DFT results

Within transition-state theory on optB88-vdW//r2SCAN+rVV10, the reaction Hf(NMe2)4 → C8H23HfN4* + H* (by C-H scission; Hf(NMe2)4 = tetrakis(dimethylamido)hafnium) at a full inhibitor layer of butanethiol (bound by BuSH → C4H9* + S* + ½ H2; 2.7 per nm²), less one molecule per cell, on bare (110) face of tungsten (1.48 nm² supercell, gas pressure 10 Pa) (remark: not checked against measurements; an unconfirmed saddle; assumes that the H is carried off; with estimated vibrations) is found to have a common logarithm of the net per-site reaction rate in s⁻¹ at 150 °C, competition from other reactions ignored of 3.1, a common logarithm of the net per-site reaction rate in s⁻¹ at 250 °C, competition from other reactions ignored of 1.2 and a common logarithm of the net per-site reaction rate in s⁻¹ at 350 °C, competition from other reactions ignored of 0.0.
Within transition-state theory on optB88-vdW//r2SCAN+rVV10, the reaction [C4H9O3P]H* + MoCl5 → [C4H9O3P]MoCl4* + HCl at a full inhibitor layer of butylphosphonic acid (bound by BuPO3H2 + H* → PC4H10O3* + H2; 5.1 per nm²), less one molecule per cell, on 2×1-reconstructed Si(100) with both atoms of each dimer terminated by one H apiece (1.18 nm² supercell, gas pressure 10 Pa) (remark: not checked against measurements; from a constrained structure, not a true saddle; the true top may be higher; with estimated vibrations) is found to have a common logarithm of the net per-site reaction rate in s⁻¹ at 250 °C, competition from other reactions ignored of 0.2, a common logarithm of the net per-site reaction rate in s⁻¹ at 400 °C, competition from other reactions ignored of 0.1 and a common logarithm of the net per-site reaction rate in s⁻¹ at 550 °C, competition from other reactions ignored of 0.1.
Within transition-state theory on r2SCAN+rVV10, the reaction HfCl4 → HfCl3* + Cl* (opening one of the surface's Si-O bonds) on non-crystalline SiO₂ with an areal fluorine density of 4.1 atoms nm⁻² (1.45 nm² supercell, gas pressure 10 Pa) (remark: this method missed its lab check on sticking probabilities; one patch of a glass that a learned potential made; the product can fall back, so it assumes a further step that takes 1 s; the slab has a lower form; with estimated vibrations) is found to have a common logarithm of the net per-site reaction rate in s⁻¹ at 150 °C, competition from other reactions ignored of -8.2, a common logarithm of the net per-site reaction rate in s⁻¹ at 250 °C, competition from other reactions ignored of -8.8, a common logarithm of the net per-site reaction rate in s⁻¹ at 350 °C, competition from other reactions ignored of -9.5 and a common logarithm of the net per-site reaction rate in s⁻¹ at 450 °C, competition from other reactions ignored of -10.0.
Within transition-state theory on rev-vdW-DF2//r2SCAN+rVV10, the reaction N-H* + MoCl5 → N-MoCl4* + HCl at a full inhibitor layer of 1,2-ethanedithiol (bound by ethanedithiol + NH2* → C2H5S2* + NH3; 3.4 per nm²) on amorphous Si₃N₄ with surface densities of 4.3 NH₂ and 4.3 NH per nm² (1.16 nm² supercell, gas pressure 10 Pa) (remark: not checked against measurements; its edge-sharing tetrahedra may be unusually reactive; one patch of a glass that a learned potential made; the reference layer relaxed to a lower form; the slab has a lower form; with estimated vibrations) is found to have a common logarithm of the net per-site reaction rate in s⁻¹ at 250 °C, competition from other reactions ignored of -14.3, a common logarithm of the net per-site reaction rate in s⁻¹ at 400 °C, competition from other reactions ignored of -11.6 and a common logarithm of the net per-site reaction rate in s⁻¹ at 550 °C, competition from other reactions ignored of -9.8.
Within transition-state theory on rev-vdW-DF2//r2SCAN+rVV10, the reaction Mo(NtBu)2(NMe2)2 → Mo(NtBu)2(NMe2)* + NMe2* (Mo(NtBu)2(NMe2)2 = bis(tert-butylimido)bis(dimethylamido)molybdenum) at a full inhibitor layer of pyridine (bound by pyridine → C5H4N* + ½ H2; 4.5 per nm²), less one molecule per cell, on pristine TiN(100) (1.78 nm² supercell, gas pressure 10 Pa) (remark: not checked against measurements; a product has no bond to the surface, and might desorb; from a constrained structure, not a true saddle; the product can fall back, so it assumes a further step that takes 1 s; with estimated vibrations) is found to have a common logarithm of the net per-site reaction rate in s⁻¹ at 150 °C, competition from other reactions ignored of -27.3, a common logarithm of the net per-site reaction rate in s⁻¹ at 250 °C, competition from other reactions ignored of -25.7 and a common logarithm of the net per-site reaction rate in s⁻¹ at 350 °C, competition from other reactions ignored of -24.6.
Within transition-state theory on ωB97M-V//r2SCAN+rVV10, the reaction O-H* + HfCp(NMe2)3 → O-Hf(C5H5)(NMe2)2* + HNMe2 (HfCp(NMe2)3 = (cyclopentadienyl)tris(dimethylamido)hafnium) at a full inhibitor layer of ethanol (bound by EtOH + OH* → C2H5O* + H2O; 5.9 per nm²) on amorphous HfO₂ with 6.7 OH per 100 Å² of surface (1.19 nm² supercell, gas pressure 10 Pa) (remark: not checked against measurements; a surface atom is drawn up, over an unknown barrier; an unconfirmed saddle; one patch of a glass that a learned potential made; with estimated vibrations) is found to have a common logarithm of the net per-site reaction rate in s⁻¹ at 150 °C, competition from other reactions ignored of -26.3, a common logarithm of the net per-site reaction rate in s⁻¹ at 250 °C, competition from other reactions ignored of -22.7 and a common logarithm of the net per-site reaction rate in s⁻¹ at 350 °C, competition from other reactions ignored of -20.2.
The reaction [C6H6N]* + Ru(tmm)(CO)3 → [C6H6N]Ru(tmm)(CO)2* + CO (Ru(tmm)(CO)3 = tricarbonyl(trimethylenemethane)ruthenium) at a full inhibitor layer of aniline (bound by aniline → C6H6N* + H*; 4.5 per nm²), less one molecule per cell, on bare C54-TiSi₂(001) slab (1.57 nm² supercell, gas pressure 10 Pa) was studied in transition-state theory on r2SCAN+rVV10 (remark: not checked against measurements; from a constrained structure, not a true saddle; the final products' energy is unknown; the slab has a lower form; with estimated vibrations), where its common logarithm of the net per-site reaction rate in s⁻¹ at 150 °C, competition from other reactions ignored equals -33.7, its common logarithm of the net per-site reaction rate in s⁻¹ at 250 °C, competition from other reactions ignored equals -27.7 and its common logarithm of the net per-site reaction rate in s⁻¹ at 350 °C, competition from other reactions ignored equals -23.6.
Within transition-state theory on optB88-vdW//r2SCAN+rVV10, the reaction Ru(PhEt)(Et-chd) → Ru(PhEt)* + Et-chd* (Ru(PhEt)(Et-chd) = (1-ethyl-1,4-cyclohexadiene)(ethylbenzene)ruthenium) at a full inhibitor layer of 3-hexyne (bound by hexyne → C6H9* + ½ H2; 3.2 per nm²) on bare (0001) face of ruthenium (1.57 nm² supercell, gas pressure 10 Pa) (remark: not checked against measurements; a structure isn't fully relaxed; from a constrained structure, not a true saddle; its electronic state is in doubt; the final products' energy is unknown; the inhibitors move aside, over an unknown barrier; with estimated vibrations) is found to have a common logarithm of the net per-site reaction rate in s⁻¹ at 150 °C, competition from other reactions ignored of -84.5, a common logarithm of the net per-site reaction rate in s⁻¹ at 250 °C, competition from other reactions ignored of -68.4 and a common logarithm of the net per-site reaction rate in s⁻¹ at 350 °C, competition from other reactions ignored of -57.5.